First-principles data

compound & symmetry & system & method & remark & result \\
\hline
rhombohedral Sc7CaO4 & R3m, no. 160 & - & DFT (r2SCAN) & - & mass density 3.62 g cm⁻³; decomposition energy ΔEd (compound minus competing phases) 156 meV/atom; atomization energy per atom 5.47 eV atom⁻¹; electronic density of states at the Fermi level N(EF) 0.47 per eV per atom \\
trigonal Pd2RhRu4Li & P-3m1, no. 164 & - & DFT (r2SCAN) & - & magnetic moment 0.0 μB per atom \\
tetragonal BaNa2O & P4/nmm, no. 129 & spin-orbit: if heavy & DFT (r2SCAN) & - & electrical resistivity of a square nanowire 8 nm wide at 300 K (r2SCAN, with any SOC correction) 19.3 uOhm cm \\
orthorhombic AgSi2SbAs2 & Cmc21, no. 36 & - & HSE06+D3 & - & atomic volume 23 Å³ per atom \\
hexagonal AlGa2N3 & P63mc, no. 186 & temperature: 300 & Boltzmann equation in PET-MAD, on a structure that the potential relaxed and DFT didn't & - & average lattice thermal conductivity at 300 K from the Boltzmann transport equation with a machine-learned potential 146.45 W/mK; BTE-calculated κ_latt in the direction of easiest heat flow at 300 K (ML interatomic potential) 167.01 W/mK; smallest principal value of the MLIP-based BTE lattice thermal conductivity tensor at 300 K 105.33 W/mK; MLIP-based Boltzmann-transport lattice thermal conductivity anisotropy (highest/lowest direction) at 300 K 1.59; isotopically pure mean κL at 300 K (MLIP, BTE) 160.91 W/mK; average phonon linewidth as a percentage of frequency at 300 K from a BTE calculation with a machine learning potential (MLP) 0.26 % \\
(1 1 0)-oriented cubic GaMgLi2 surface & F-43m, no. 216 & - & DFT (r2SCAN) & - & surface energy σ 0.8 J m-2 \\
rhombohedral Al4Au4Sr3Ba3O10 & R3, no. 146 & - & DFT (r2SCAN) & - & atomic volume 19 Å³ per atom \\
rhombohedral Ti6LiC5O2 & R3m, no. 160 & - & phonons alone in r2SCAN, at 300 K & - & electron λ_mfp (300 K, r2SCAN, any SOC correction applied) 10.6 nm; intrinsic (phonon-limited) resistivity ρ at 300 K 36.18 uOhm cm \\
monoclinic Cr6HfGe5As & Pm, no. 6 & - & DFT (r2SCAN) & - & bulk modulus B0 87 GPa \\
orthorhombic NiCs2Te2 & Pbam, no. 55 & - & r2SCAN+rVV10 & - & bulk modulus B0 26 GPa \\
tetragonal Bi4Sm3 & P4/nmm, no. 129 & - & r2SCAN+rVV10 & 4f moments left out & magnetic moment 0.0 μB per atom \\
monoclinic PtCoLaCaO6 & Pc, no. 7 & wavelength: 193 & hybrid DFT (HSE06) & - & index of refraction at λ = 193 nm (HSE06) 2.16; HSE06 birefringence at 193 nm 0.098 \\